C10H7Br5O2 (Cc) | r2SCAN | electronic band gap at the r2SCAN level without SOC 3.35 eV
As$_2$InLi$_3$ (No. 72) | r2SCAN | electronic band gap at the r2SCAN level without SOC 0.66 eV
BrClZn (No. 36) | r2SCAN | electronic band gap at the r2SCAN level without SOC 4.19 eV
NbO$_5$V (No. 14) | r2SCAN | electronic band gap at the r2SCAN level without SOC 2.44 eV
KAsSe2 (Cc) | r2SCAN | electronic band gap at the r2SCAN level without SOC 1.80 eV
CsP$_2$S$_7$Sb (No. 5) | r2SCAN | electronic band gap at the r2SCAN level without SOC 2.27 eV
BiCa$_2$ (No. 139) | r2SCAN | electronic band gap at the r2SCAN level without SOC 0.14 eV
C$_{10}$H$_{10}$N$_4$O$_6$Zn (No. 14) | r2SCAN | electronic band gap at the r2SCAN level without SOC 2.73 eV
AtF$_2$Rb (No. 166) | r2SCAN | electronic band gap at the r2SCAN level without SOC 1.92 eV
K$_2$O$_{13}$Zr$_6$ (No. 12) | r2SCAN | electronic band gap at the r2SCAN level without SOC 5.01 eV
Sr2CuReN4 (P21/m) | r2SCAN | electronic band gap at the r2SCAN level without SOC 0.97 eV
O$_4$PoSe (No. 46) | r2SCAN | electronic band gap at the r2SCAN level without SOC 3.51 eV
AuCsMgSe$_2$ (No. 67) | r2SCAN | electronic band gap at the r2SCAN level without SOC 2.50 eV
Cl$_3$H$_2$ILa$_2$ (No. 156) | r2SCAN | electronic band gap at the r2SCAN level without SOC 3.58 eV
O$_{10}$Sr$_4$Zr$_3$ (No. 139) | r2SCAN | electronic band gap at the r2SCAN level without SOC 3.82 eV
Hg2AsCl (Pmma) | r2SCAN | electronic band gap at the r2SCAN level without SOC 0.55 eV
As$_2$FrO$_8$Ta (No. 12) | r2SCAN | electronic band gap at the r2SCAN level without SOC 3.73 eV
Lu$_2$O$_7$Pd$_2$ (No. 227) | r2SCAN | electronic band gap at the r2SCAN level without SOC 1.45 eV
C10H18MgN12O6 (P-1) | r2SCAN | electronic band gap at the r2SCAN level without SOC 3.31 eV
BrCa$_2$Cl$_3$ (No. 166) | r2SCAN | electronic band gap at the r2SCAN level without SOC 5.33 eV
BrHSeTi (No. 160) | r2SCAN | electronic band gap at the r2SCAN level without SOC 1.26 eV
C12H16N2O5S (P-1) | r2SCAN | electronic band gap at the r2SCAN level without SOC 3.60 eV
GeP$_2$Sr (No. 15) | r2SCAN | electronic band gap at the r2SCAN level without SOC 1.20 eV
Br$_4$Cl$_2$Rb$_2$Se (No. 139) | r2SCAN | electronic band gap at the r2SCAN level without SOC 1.96 eV